## orthorhombic Co$_3$Pd [Imm2, No. 44]
DFT (PBEsol) results
average volume per atom: 11.6 Å^3/atom